Q: What does r²SCAN give for chalcopyrite CuGaTe2 [I-42d]?
A: The lattice thermal conductivity along the most conductive direction at 300 K (BTE, r2SCAN) is 11.86 W/mK.

Q: What does r²SCAN give for Li2Zn3F8 [C2/m]?
A: The lattice thermal conductivity along the most conductive direction at 300 K (BTE, r2SCAN) is 5.65 W/mK.

Task: estimate the r²SCAN result for tetragonal AgBO4Zn2 [I-42m].
Answer: lattice thermal conductivity along the most conductive direction at 300 K (BTE, r2SCAN) 7.15 W/mK and κ_L/κ_L,bulk for a grain size of 50 nm (r2SCAN, 300 K) 56.7 %

Task: estimate the r²SCAN result for tetragonal Ag2MgSiTe4 [I-4] (temperature: 300).
Answer: lattice thermal conductivity along the most conductive direction at 300 K (BTE, r2SCAN) 1.02 W/mK, mean κ_lat at 300 K with no phonon–isotope scattering (r2SCAN phonon BTE) 1.02 W/mK, four-phonon contribution to the total scattering rate of heat-carrying phonons at 300 K (BTE, r2SCAN) 23.1 %, mean free path above which phonons carry half of the heat at 300 K (Boltzmann transport, r²SCAN) 54.9 nm, aa component of the lattice thermal conductivity tensor at 300 K (BTE with r2SCAN force constants) 1.00 W/mK and phonon thermal conductivity along b at 300 K from r²SCAN Boltzmann transport calculations 1.00 W/mK

Q: What does r2SCAN+rVV10 give for Li3SbO4 [P2/c]?
A: The lattice thermal conductivity along the most conductive direction at 300 K (BTE, r2SCAN) is 6.07 W/mK.

Q: What does r²SCAN give for LaY3Sc4O12 [Pm]?
A: The lattice thermal conductivity along the most conductive direction at 300 K (BTE, r2SCAN) is 3.17 W/mK.

Q: What does r²SCAN give for beta-strontium orthosilicate [P21/c]?
A: The lattice thermal conductivity along the most conductive direction at 300 K (BTE, r2SCAN) is 2.33 W/mK.

Q: What does r2SCAN+rVV10 give for monoclinic AgGaSe3Zn [Cm]?
A: The lattice thermal conductivity along the most conductive direction at 300 K (BTE, r2SCAN) is 2.34 W/mK.

Task: estimate the r²SCAN result for orthorhombic CdMgSe2 [Pna21] (temperature: 300).
Answer: lattice thermal conductivity along the most conductive direction at 300 K (BTE, r2SCAN) 5.27 W/mK, mean κ_lat at 300 K with no phonon–isotope scattering (r2SCAN phonon BTE) 4.91 W/mK, four-phonon contribution to the total scattering rate of heat-carrying phonons at 300 K (BTE, r2SCAN) 17.2 %, mean free path above which phonons carry half of the heat at 300 K (Boltzmann transport, r²SCAN) 124.1 nm, aa component of the lattice thermal conductivity tensor at 300 K (BTE with r2SCAN force constants) 4.49 W/mK and phonon thermal conductivity along b at 300 K from r²SCAN Boltzmann transport calculations 4.62 W/mK

Q: What does r2SCAN+rVV10 give for AgMgInTe3 [Cm]?
A: The lattice thermal conductivity along the most conductive direction at 300 K (BTE, r2SCAN) is 2.00 W/mK.

Task: estimate the r2SCAN+rVV10 result for spinel Sc2Se4Zn.
Answer: lattice thermal conductivity along the most conductive direction at 300 K (BTE, r2SCAN) 6.81 W/mK and r²SCAN+vdW ratio κ_ph(50 nm grains)/κ_ph(bulk) at 300 K 42 %

Q: What does r²SCAN give for trigonal Ge2O6Zr [P-31m] (temperature: 300, grain: 1)?
A: The lattice thermal conductivity along the most conductive direction at 300 K (BTE, r2SCAN) is 17.74 W/mK, the mean κ_lat at 300 K with no phonon–isotope scattering (r2SCAN phonon BTE) is 17.55 W/mK, the four-phonon contribution to the total scattering rate of heat-carrying phonons at 300 K (BTE, r2SCAN) is 2.4 %, the mean free path above which phonons carry half of the heat at 300 K (Boltzmann transport, r²SCAN) is 53.9 nm, the aa component of the lattice thermal conductivity tensor at 300 K (BTE with r2SCAN force constants) is 17.74 W/mK and the phonon thermal conductivity along b at 300 K from r²SCAN Boltzmann transport calculations is 17.74 W/mK.

Task: estimate the r²SCAN result for Al2TeO6 [P42/mnm].
Answer: lattice thermal conductivity along the most conductive direction at 300 K (BTE, r2SCAN) 35.65 W/mK

Q: What does r²SCAN give for chalcopyrite silver aluminum telluride?
A: The lattice thermal conductivity along the most conductive direction at 300 K (BTE, r2SCAN) is 1.65 W/mK.

Q: What does r²SCAN give for 2H delafossite CuO2Y?
A: The lattice thermal conductivity along the most conductive direction at 300 K (BTE, r2SCAN) is 27.86 W/mK.

Task: estimate the r²SCAN result for monoclinic CuKTe3Zr [P21/m].
Answer: lattice thermal conductivity along the most conductive direction at 300 K (BTE, r2SCAN) 1.32 W/mK

Q: What does r²SCAN give for monoclinic BeGe2N4Zn [Pc] (temperature: 300, grain: 20)?
A: The lattice thermal conductivity along the most conductive direction at 300 K (BTE, r2SCAN) is 45.25 W/mK, the mean κ_lat at 300 K with no phonon–isotope scattering (r2SCAN phonon BTE) is 47.93 W/mK, the four-phonon contribution to the total scattering rate of heat-carrying phonons at 300 K (BTE, r2SCAN) is 2.1 %, the mean free path above which phonons carry half of the heat at 300 K (Boltzmann transport, r²SCAN) is 230.7 nm, the aa component of the lattice thermal conductivity tensor at 300 K (BTE with r2SCAN force constants) is 40.43 W/mK and the phonon thermal conductivity along b at 300 K from r²SCAN Boltzmann transport calculations is 43.54 W/mK.

Task: estimate the r2SCAN+rVV10 result for chalcopyrite MgSnAs2 [I-42d].
Answer: lattice thermal conductivity along the most conductive direction at 300 K (BTE, r2SCAN) 13.43 W/mK

Task: estimate the r2SCAN+rVV10 result for monoclinic Ag2AsCuS4 [Pc] (temperature: 300).
Answer: lattice thermal conductivity along the most conductive direction at 300 K (BTE, r2SCAN) 0.46 W/mK, mean κ_lat at 300 K with no phonon–isotope scattering (r2SCAN phonon BTE) 0.42 W/mK, four-phonon contribution to the total scattering rate of heat-carrying phonons at 300 K (BTE, r2SCAN) 27.2 %, mean free path above which phonons carry half of the heat at 300 K (Boltzmann transport, r²SCAN) 8.2 nm, aa component of the lattice thermal conductivity tensor at 300 K (BTE with r2SCAN force constants) 0.46 W/mK and phonon thermal conductivity along b at 300 K from r²SCAN Boltzmann transport calculations 0.34 W/mK

Q: What does r2SCAN+rVV10 give for cubic PtSnTh [F-43m]?
A: The lattice thermal conductivity along the most conductive direction at 300 K (BTE, r2SCAN) is 4.46 W/mK.

Task: estimate the r²SCAN result for rhombohedral thorium(IV) nitride [R-3m].
Answer: lattice thermal conductivity along the most conductive direction at 300 K (BTE, r2SCAN) 5.95 W/mK

Task: estimate the r2SCAN+rVV10 result for monoclinic C4PtTh6 [C2/m] (temperature: 300) (remark: without scattering by electrons; metallic, and in good metals electrons carry most of the heat; the lattice part leaves out scattering by electrons, so may be too high).
Answer: lattice thermal conductivity along the most conductive direction at 300 K (BTE, r2SCAN) 1.55 W/mK, mean κ_lat at 300 K with no phonon–isotope scattering (r2SCAN phonon BTE) 1.37 W/mK, aa component of the lattice thermal conductivity tensor at 300 K (BTE with r2SCAN force constants) 1.41 W/mK, phonon thermal conductivity along b at 300 K from r²SCAN Boltzmann transport calculations 1.16 W/mK and c-axis lattice thermal conductivity at 300 K from the Boltzmann transport equation with r2SCAN 1.47 W/mK

Q: What does r²SCAN give for monoclinic Ca2O8Ti3 [C2/m]?
A: The lattice thermal conductivity along the most conductive direction at 300 K (BTE, r2SCAN) is 3.33 W/mK.

Q: What does r2SCAN+rVV10 give for triclinic Br2PdTe [P-1]?
A: The lattice thermal conductivity along the most conductive direction at 300 K (BTE, r2SCAN) is 2.58 W/mK.